DFT results

near-interface Ta_Hf in an a-HfO2/a-SiO2 stack, at a depth of 0.1 Å in amorphous HfO2 from interface 2, 7-fold coordinated by O; DFT-HSE06 (remark: one site in one model; a metastable level; includes a wider rearrangement of the stack; this method missed its lab check); (+1/0) charge transition level above the a-HfO2 VBM 4.36 eV; depth of the (+1/0) defect level below the conduction band edge of amorphous HfO2 1.19 eV; (+1/0) charge transition level above the a-SiO2 VBM 4.83 eV; depth of the (+1/0) defect level below the conduction band edge of amorphous SiO2 2.64 eV; (0/-1) charge transition level above the a-HfO2 VBM 3.96 eV; depth of the (0/-1) defect level below the conduction band edge of amorphous HfO2 1.59 eV
V_O near the a-HfO2/a-Al2O3 interface, at a depth of 4.1 Å in amorphous Al2O3 from interface 1, 3-fold coordinated by Al; DFT-HSE06 (remark: one site in one model; a metastable level; not converged with the cell's size; this method missed its lab check); (+1/0) charge transition level above the a-HfO2 VBM 3.70 eV; depth of the (+1/0) defect level below the conduction band edge of amorphous HfO2 1.86 eV; (+1/0) charge transition level above the a-Al2O3 VBM 3.69 eV; depth of the (+1/0) defect level below the conduction band edge of amorphous Al2O3 1.75 eV
O_i near the a-HfO2/a-In3GaZn2O8 interface, located 4.3 Å from interface 2 within a-In3GaZn2O8, at q = +2 bonded to 1 In + 2 O, at q = -2 bonded to 3 In + 1 Zn; DFT-HSE06 (remark: one site in one model; a metastable level; the glass itself may hold the carrier; includes a wider rearrangement of the stack; not converged with the cell's size; this method missed its lab check); (-1/-2) charge transition level above the a-HfO2 VBM 1.01 eV; depth of the (-1/-2) defect level below the conduction band edge of amorphous HfO2 4.55 eV
V_W near the a-HfO2/1L-WS2 interface, z = 3.1 Å into the ML WS2 from interface 2, site with 6 S nearest neighbours; HSE06+D3(BJ) (remark: one site in one model; the carrier is trapped on other atoms nearby; not converged with the cell's size; this method missed its lab check); (+1/-1) charge transition level above the a-HfO2 VBM 2.05 eV; depth of the (+1/-1) defect level below the conduction band edge of amorphous HfO2 3.50 eV
W at the Hf site near the interface of a-HfO2 on ML WSe2, at a depth of 1.8 Å in amorphous HfO2 from interface 1, 5-fold coordinated by O; HSE06+D3(BJ) (remark: one site in one model; includes a wider rearrangement of the stack; this method missed its lab check); (+1/0) charge transition level above the a-HfO2 VBM 3.77 eV; depth of the (+1/0) defect level below the conduction band edge of amorphous HfO2 1.79 eV